HISS gives GePb$_2$ (P3m1) a D(E) averaged from about 0.4 eV below to about 0.4 eV above E$_F$ of 0.196 states/eV per atom.
TM gives HfTa$_2$Pt$_2$S$_{10}$ (C2/m) ((100)-plane biaxial strain: +0.75%) a D(E) averaged from about 0.4 eV below to about 0.4 eV above E$_F$ of 0.306 states/eV per atom.
HSE06 gives Ta$_4$Zr$_3$TiSi$_4$ (C2/m) a D(E) averaged from about 0.4 eV below to about 0.4 eV above E$_F$ of 0.489 states/eV per atom, a maximum zone-centre vibrational frequency of the computational cell of 409.8 cm^-1 and a formation energy referenced to the I4/mmm phases of TaTiSi and TaZrSi of 11.02 meV atom⁻¹.
r2SCAN-L predicts that Y2Ag2Te (Amm2) has a D(E) averaged from about 0.4 eV below to about 0.4 eV above E$_F$ of 0.869 states/eV per atom.
PBEsol predicts that Pt$_9$MgAl$_2$ (P$\bar{3}$m1) has a D(E) averaged from about 0.4 eV below to about 0.4 eV above E$_F$ of 0.629 states/eV per atom, a modulus of rigidity (Hill average) of 98.33 GPa, a Young's modulus E in the Hill approximation of 259.4 GPa, an elastic modulus C$_{11}$ of 386.1 GPa, an elastic modulus C$_{12}$ of 172.2 GPa and an elastic modulus C$_{13}$ of 156.5 GPa.
r²SCAN predicts that CsRb$_3$H$_4$Po$_4$ (Imm2) has a D(E) averaged from about 0.4 eV below to about 0.4 eV above E$_F$ of 0.438 states/eV per atom and a formation energy referenced to the Amm2 phases of RbHPo and CsHPo of 2.560 meV atom⁻¹.
rMS-RPBEl predicts that ZrTiTa$_4$Mo$_6$ (C2/m) has a D(E) averaged from about 0.4 eV below to about 0.4 eV above E$_F$ of 1.016 states/eV per atom.
N12 predicts that Ag2TiInO4 (C2/m) (on the lattice of Ag2CrInO4) has a D(E) averaged from about 0.4 eV below to about 0.4 eV above E$_F$ of 0.449 states/eV per atom and a highest spin moment of any atom of 0.200 μ_B.
r²SCAN gives La$_6$Al$_3$GaGe$_2$ (C2) a D(E) averaged from about 0.4 eV below to about 0.4 eV above E$_F$ of 0.830 states/eV per atom, a maximum zone-centre vibrational frequency of the computational cell of 269.7 cm^-1 and a formation energy referenced to the Amm2 phases of La$_2$AlGa and La$_2$AlGe of -2.708 meV atom⁻¹.
BLYP gives Ta$_2$ZrC$_3$ (P4/nmm) a D(E) averaged from about 0.4 eV below to about 0.4 eV above E$_F$ of 0.304 states/eV per atom.
PBEsol gives BAl$_6$N$_6$As (R3m) a D(E) averaged from about 0.4 eV below to about 0.4 eV above E$_F$ of 0.063 states/eV per atom.
HSE06 predicts that AlB2-type ZrB$_2$ (P6/mmm) has a D(E) averaged from about 0.4 eV below to about 0.4 eV above E$_F$ of 0.091 states/eV per atom.
HSE06 gives BaAgO2 (Cmmm) a D(E) averaged from about 0.4 eV below to about 0.4 eV above E$_F$ of 0.132 states/eV per atom.
r²SCAN predicts that CaMo2O5 (P21/m) (+1.5% biaxial strain in the (100) plane) has a D(E) averaged from about 0.4 eV below to about 0.4 eV above E$_F$ of 0.418 states/eV per atom, a strain energy per atom of 4.513 meV atom⁻¹ and a mean in-plane stress σ$_∥$ (positive = tensile) of 3.444 GPa.
HSE06 gives TaMnIrRh (Pmmm) (remark: doubtful: it relaxed to a cell whose proportions differ from the given one's by over 8%) a D(E) averaged from about 0.4 eV below to about 0.4 eV above E$_F$ of 0.327 states/eV per atom, a spin polarisation of the electronic states near the Fermi level of -66.25 %, a highest spin moment of any atom of 4.136 μ_B and a formation energy referenced to the P4/mmm phases of TaMnIr$_2$ and TaMnRh$_2$ of -5.353 meV atom⁻¹.
r²SCAN gives Hf$_2$NbRh$_6$Zn$_3$ (Immm) (uniaxial strain ε = -1.5% along [010]) a D(E) averaged from about 0.4 eV below to about 0.4 eV above E$_F$ of 0.415 states/eV per atom, a strain energy per atom of 1.041 meV atom⁻¹ and an axial stress under uniaxial loading (tensile positive) of -1.671 GPa.
r²SCAN gives ZrTi7C2N2 (Imm2) a D(E) averaged from about 0.4 eV below to about 0.4 eV above E$_F$ of 0.551 states/eV per atom, a maximum zone-centre vibrational frequency of the computational cell of 675.1 cm^-1 and a formation energy referenced to the Cmmm phases of Zr$_4$CN and Ti$_4$CN of 24.19 meV atom⁻¹.
r2SCAN-L gives NbCu$_2$ (P6/mmm) a D(E) averaged from about 0.4 eV below to about 0.4 eV above E$_F$ of 0.383 states/eV per atom.
PBEsol gives ZnAg$_3$Zr$_4$Bi$_4$ (I4mm) (constrained to the Mg$_3$ZnZr$_4$Bi$_4$ lattice) a D(E) averaged from about 0.4 eV below to about 0.4 eV above E$_F$ of 0.785 states/eV per atom.
HSE06 predicts that TiTa$_2$V$_3$N$_6$ (P3m1) (constrained to the TiTa$_2$Nb$_3$N$_6$ lattice) has a D(E) averaged from about 0.4 eV below to about 0.4 eV above E$_F$ of 0.092 states/eV per atom, a spin polarisation of the electronic states near the Fermi level of -17.12 % and a highest spin moment of any atom of 0.657 μ_B.
r²SCAN predicts that NiPt$_4$ (C2/m) has a D(E) averaged from about 0.4 eV below to about 0.4 eV above E$_F$ of 0.984 states/eV per atom, a spin polarisation of the electronic states near the Fermi level of -5.37 %, a maximum zone-centre vibrational frequency of the computational cell of 257.8 cm^-1 and a highest spin moment of any atom of 1.110 μ_B.
SCAN+rVV10 predicts that AlIn$_2$GaPSb$_3$ (Pm) has a D(E) averaged from about 0.4 eV below to about 0.4 eV above E$_F$ of 0.093 states/eV per atom and a formation energy referenced to the Amm2 phases of In$_3$GaPSb$_3$ and Al$_3$GaPSb$_3$ of 13.51 meV atom⁻¹.
PBEsol predicts that PdIn$_2$ (Fm$\bar{3}$m) (remark: doubtful) has a D(E) averaged from about 0.4 eV below to about 0.4 eV above E$_F$ of 0.337 states/eV per atom.
SCAN predicts that Co$_2$PdNi$_3$As$_3$ (Amm2) has a D(E) averaged from about 0.4 eV below to about 0.4 eV above E$_F$ of 0.407 states/eV per atom.
PBEsol+SOC predicts that CoPtAl$_2$ (P2$_1$) has a D(E) averaged from about 0.4 eV below to about 0.4 eV above E$_F$ of 0.644 states/eV per atom, a highest spin moment of any atom of 0.611 μ_B and a largest magnitude of the atomic orbital moment μ$_L$ of 0.032 μ_B.
PBEsol predicts that WTi$_5$C$_6$ (P$\bar{6}$m2) has a D(E) averaged from about 0.4 eV below to about 0.4 eV above E$_F$ of 0.433 states/eV per atom.
Experimentally, unstrained MnPd (CuAuI type, P4/mmm) has an ordered moment of 4.4 μB (for Mn, 298 K, neutron diffraction). LDA gives L10 MnPd (P4/mmm) (-1.5% uniaxial strain along [110]) a D(E) averaged from about 0.4 eV below to about 0.4 eV above E$_F$ of 0.648 states/eV per atom, a highest spin moment of any atom of 3.467 μ_B, a strain energy per atom of 1.989 meV atom⁻¹ and an axial stress under uniaxial loading (tensile positive) of -2.951 GPa.
r²SCAN gives SrTaP$_2$O$_8$ (C2/m) ((001)-plane biaxial strain: -1%) a D(E) averaged from about 0.4 eV below to about 0.4 eV above E$_F$ of 0.299 states/eV per atom, a strain energy per atom of 0.839 meV atom⁻¹ and a mean in-plane stress σ$_∥$ (positive = tensile) of -1.003 GPa.
HSE06 gives Sn (Fmmm) a D(E) averaged from about 0.4 eV below to about 0.4 eV above E$_F$ of 0.489 states/eV per atom and a maximum zone-centre vibrational frequency of the computational cell of 97.71 cm^-1.
LAK predicts that NbTaCN (P31m) has a D(E) averaged from about 0.4 eV below to about 0.4 eV above E$_F$ of 0.323 states/eV per atom.
r²SCAN predicts that Hf$_2$TaNb$_3$C$_4$ (C2) has a D(E) averaged from about 0.4 eV below to about 0.4 eV above E$_F$ of 0.309 states/eV per atom, a maximum zone-centre vibrational frequency of the computational cell of 679.3 cm^-1 and a formation energy referenced to the Immm phases of HfNb$_2$C$_2$ and HfTa$_2$C$_2$ of -1.238 meV atom⁻¹.
HSEsol gives Ta$_4$Ni$_5$Ir$_3$ (C2/m) a D(E) averaged from about 0.4 eV below to about 0.4 eV above E$_F$ of 0.562 states/eV per atom and a formation energy referenced to the Cmmm phases of TaIr$_2$ and TaNi$_2$ of 13.47 meV atom⁻¹.